First-principles data

Within transition-state theory on r2SCAN+rVV10, the reaction GeH3CH3(g) → GeH2CH3* + H* (dissociative adsorption) at facing atoms of two dimer rows (bare Si and bare Si) on clean Si(001)-2×1 (2.36 nm² cell) (remark: this method missed its lab check on barriers; a state with two lone dangling bonds may have a lower, spin-polarized form; the saddle may be that of another motion) is found to have a lg(r/s⁻¹) per free surface site, gas → TS, 1 Torr, 600 °C of 4.4, a lg(r/s⁻¹) per free surface site, gas → TS, 1 Torr, 800 °C of 3.9, a lg(r/s⁻¹) per free surface site, gas → TS, 1 Torr, 1000 °C of 3.6, a log10 of the rate constant in s⁻¹ from the adsorbed state at 400 °C of 11.5, a log10 of the rate constant in s⁻¹ from the adsorbed state at 600 °C of 11.6 and a log10 of the rate constant in s⁻¹ from the adsorbed state at 800 °C of 11.7. Within transition-state theory on HSE06-D3(BJ)//r2SCAN+rVV10 with a CCSD(T) cluster correction, the etch step (*O)2Si(OH)2 + H2O(g) → (*O)Si(OH)3 + *OH (H2O breaking the Si-O back bond; once the site has reacted with 1 H2O) on (101̄0) face of α-quartz SiO₂ carrying 7.6 vicinal silanol groups per nm² (simulation cell of 1.31 nm²) (remark: r2SCAN+rVV10 missed its lab check on barriers; a higher saddle may lie on the way) is found to have a common logarithm of the rate in s⁻¹ per empty site for crossing the barrier from the gas at 1 Torr and 25 °C of -20.8, a common logarithm of the rate in s⁻¹ per empty site for crossing the barrier from the gas at 1 Torr and 250 °C of -11.2, a common logarithm of the rate in s⁻¹ per empty site for crossing the barrier from the gas at 1 Torr and 600 °C of -6.0, a log10 of the rate constant in s⁻¹ for reaction from the adsorbed state at 25 °C of -19.4, a log10 of the rate constant in s⁻¹ for reaction from the adsorbed state at 250 °C of -5.9 and a log10 of the rate constant in s⁻¹ for reaction from the adsorbed state at 600 °C of 1.3. The reaction P(SiH3)3(g) + Cl* → P(SiH3)2* + SiH3Cl(g) (exchange with a surface group; the two bonds swap partners) at a surface Sn atom next to Ge on Cl-terminated Ge(001)-(2×1) (A = 2.56 nm² per surface cell) was studied in transition-state theory on ωB97M-V//r2SCAN+rVV10 (remark: not checked against measurements), where its lg(r/s⁻¹) per free surface site, gas → TS, 1 Torr, 300 °C equals -2.2, its lg(r/s⁻¹) per free surface site, gas → TS, 1 Torr, 400 °C equals -1.9, its lg(r/s⁻¹) per free surface site, gas → TS, 1 Torr, 500 °C equals -1.8, its log10 of the rate constant in s⁻¹ from the adsorbed state at 300 °C equals 6.1, its log10 of the rate constant in s⁻¹ from the adsorbed state at 400 °C equals 7.0 and its log10 of the rate constant in s⁻¹ from the adsorbed state at 500 °C equals 7.7. The ligand transfer F* + Zn(C2H5)2 → C2H5* + ZnF(C2H5), which hands C2H5 to a top Al atom (originally bonded to 2 O and 2 F) on amorphous Al2O3 with 7.2 F per nm² (1.11 nm² cell) was studied in transition-state theory on ωB97M-V//r2SCAN+rVV10 (remark: r2SCAN+rVV10 missed its lab check on barriers; one patch of a glass that a learned potential made; the products lie above the transition state; the surface is metastable, as it has a lower form), where its log10 of the pseudo-first-order rate constant in s⁻¹ per free site, from the gas at 1 Torr and 150 °C equals 2.3, its log10 of the pseudo-first-order rate constant in s⁻¹ per free site, from the gas at 1 Torr and 250 °C equals 1.8, its log10 of the pseudo-first-order rate constant in s⁻¹ per free site, from the gas at 1 Torr and 350 °C equals 1.5, its log10 of the rate constant (s⁻¹) from the adsorbed state at 150 °C equals 5.6, its log10 of the rate constant (s⁻¹) from the adsorbed state at 250 °C equals 6.9 and its log10 of the rate constant (s⁻¹) from the adsorbed state at 350 °C equals 7.8. Within transition-state theory on r2SCAN+rVV10, the ligand transfer F* + TiCl4 → Cl* + TiFCl3, which hands Cl to a top Hf atom (originally bonded to 6 F; already with 2 Cl in place of as many F) on HfF4(100) (1.52 nm² cell) (remark: this method missed its lab check on barriers; a higher saddle may lie on the way; other bonds change too; the barrier may be largely the molecule's release from another site; the products lie above the transition state; the saddle may be that of another motion) is found to have a log10 of the pseudo-first-order rate constant in s⁻¹ per free site, from the gas at 1 Torr and 150 °C of 2.2, a log10 of the pseudo-first-order rate constant in s⁻¹ per free site, from the gas at 1 Torr and 250 °C of 1.7, a log10 of the pseudo-first-order rate constant in s⁻¹ per free site, from the gas at 1 Torr and 350 °C of 1.4, a log10 of the rate constant (s⁻¹) from the adsorbed state at 150 °C of 4.2, a log10 of the rate constant (s⁻¹) from the adsorbed state at 250 °C of 5.8 and a log10 of the rate constant (s⁻¹) from the adsorbed state at 350 °C of 6.9. Within transition-state theory on rev-vdW-DF2//r2SCAN+rVV10, the reaction P(SiH3)3(g) + Cl* → P(SiH3)2* + SiH3Cl(g) (exchange with a surface group; the two bonds swap partners) at a surface Ge atom on Cl-covered Ge(001)-2×1 (2.56 nm² cell) (remark: not checked against measurements) is found to have a lg(r/s⁻¹) per free surface site, gas → TS, 1 Torr, 300 °C of -5.2, a lg(r/s⁻¹) per free surface site, gas → TS, 1 Torr, 400 °C of -4.6, a lg(r/s⁻¹) per free surface site, gas → TS, 1 Torr, 500 °C of -4.2, a log10 of the rate constant in s⁻¹ from the adsorbed state at 300 °C of 4.8, a log10 of the rate constant in s⁻¹ from the adsorbed state at 400 °C of 5.7 and a log10 of the rate constant in s⁻¹ from the adsorbed state at 500 °C of 6.3. Within transition-state theory on r2SCAN+rVV10, the ligand transfer Cl* + HBr → Br* + HCl, which hands Br to a top Hf atom (originally bonded to 4 O and 3 Cl) on HfO₂(1̄11) (monoclinic, chlorinated surface, 9.2 Cl/nm²) (surface area of 1.31 nm² per cell) (remark: this method missed its lab check on barriers; a lower path may exist; includes the strain of a crowded layer) is found to have a log10 of the pseudo-first-order rate constant in s⁻¹ per free site, from the gas at 1 Torr and 150 °C of -13.4, a log10 of the pseudo-first-order rate constant in s⁻¹ per free site, from the gas at 1 Torr and 250 °C of -10.4, a log10 of the pseudo-first-order rate constant in s⁻¹ per free site, from the gas at 1 Torr and 350 °C of -8.4, a log10 of the rate constant (s⁻¹) from the adsorbed state at 150 °C of -6.2, a log10 of the rate constant (s⁻¹) from the adsorbed state at 250 °C of -2.9 and a log10 of the rate constant (s⁻¹) from the adsorbed state at 350 °C of -0.6. Within transition-state theory on RPBE//r2SCAN+rVV10, the ligand transfer F* + Zn(CH3)2 → CH3* + ZnF(CH3), which hands CH3 to a top Zn atom (originally bonded to 5 F) on ZnF₂(110) (surface area of 1.65 nm² per cell) (remark: r2SCAN+rVV10 missed its lab check on barriers; the products lie above the transition state) is found to have a log10 of the pseudo-first-order rate constant in s⁻¹ per free site, from the gas at 1 Torr and 250 °C of -3.4 and a log10 of the pseudo-first-order rate constant in s⁻¹ per free site, from the gas at 1 Torr and 350 °C of -2.7.